Simulation summary

[HSE06 ΔSCF on r2SCAN+rVV10 geometries] bare (001) surface of monoclinic HfO2, surface Hf atom (bonded to 6 O and H; 1.0 Å below the adsorbate-free surface's top heavy atom) beside reacted SiH3(NiPr2) (split into C6H16NSi (on Hf and O) and H (on Hf)), coverage 0.95 per nm² (remark: its lab check passed, but had no case like this; the surface is metastable, as it has a lower form; its calibration, in a metal, may not carry over; other products may be lower; less sure for a transition metal in a compound): Hf 4f7/2 binding energy (referenced to the vacuum level of the adsorbate-free surface, calibrated to one measured line) = 21.87 eV